Simulation summary

Mg4SeTe3 [Pm] by PBEsol+D3 -> formation energy -0.9 eV/atom
B19 IrMo, -3% uniaxial strain along [001], other dimensions held by r2SCAN -> mean distance to the nearest neighbour 2.703 Å, shortest distance from Ir to its first shell of neighbours 2.703 Å, longest distance from Ir to its first shell of neighbours 2.758 Å
PbSSnTe [P2/m] by r2SCAN -> density 6.859 g/cm³, mean distance to the nearest neighbour 3.028 Å, lattice constant a 7.542 Å, lattice constant b 4.363 Å, lattice constant c 7.578 Å, β of the conventional cell 109.4 °
SiV5 [R-3m], on the lattice of Ti5Si by HISS (remark: doubtful: a control may not isolate what it is meant to, or may not be quite as described; without LO-TO splitting) -> highest zone-center phonon 366 cm-1
B6MoV2 [P6/mmm] by r2SCAN -> density 5.984 g/cm³, mean distance to the nearest neighbour 1.909 Å, lattice constant a 5.231 Å, lattice constant c 3.076 Å, mean distance from the Mo site to its 12 nearest neighbours 2.341 Å
InNbNi2 [Fm-3m] by r²SCAN+rVV10 -> formation energy -0.2 eV/atom
Al6O12W [R-3], at 4 GPa by MACE-MPA-0 (machine-learned potential) -> volume 9 Å³/atom
CaO2Sr [R-3m] by revTPSS -> formation energy -2.9 eV/atom
Cd2SeTe3Zn2 [P3m1] by Stillinger-Weber (force field) -> shear modulus (Hill average) 21.84 GPa, Young's modulus (Hill average) 57.25 GPa, elastic constant C11 79.83 GPa, elastic constant C12 37.10 GPa, elastic constant C13 33.38 GPa, elastic constant C33 86.39 GPa
Li3S4Ta [P-43m] by r2SCAN (remark: doubtful) -> electron effective mass 1.86 m_e
CdPb3S3Se [R3m] by r²SCAN+rVV10 -> formation energy -0.5 eV/atom
Al2IrRu3Ti2 [I-4m2] by PBEsol -> formation energy -0.8 eV/atom
Be2STe [I-42d], +3.6% biaxial strain in the (001) plane by GAM -> static dielectric constant 9
CdHfAs2 [R-3m] by r²SCAN+SOC -> density of states within about 0.2 eV of the Fermi level 0.195 states/eV per atom, mean Fermi velocity 5.019 10⁵ m/s
AlCo5 [Cmmm] by EAM (force field) -> bulk modulus 143 GPa
HfPt2Se5Te [Cm] by r²SCAN+SOC (remark: doubtful) -> electron effective mass 0.83 m_e